Computed values

akimotoite (MgSiO3) (R-3), (11-20) surface, 9.6 Å film by HSE06@PBE => theoretical E_g (direct) 5.284 eV; vs measured: bulk MgSiO3 (enstatite, Pbca): band gap 8.8 eV (300 K, normal-incidence specular reflectance)
HfZrCN (No. 160) by LDA => density of states N(E) averaged over approximately E_F ± 0.4 eV 0.243 states/eV per atom
CuBi2 (No. 140) by GGA-PBEsol => theoretical electronic band gap 0.00 eV
HfCoNiSi2 (I-4m2), (100) surface, 3.7 Å film by vdW-DF-cx => surface formation energy 2.59 J m⁻²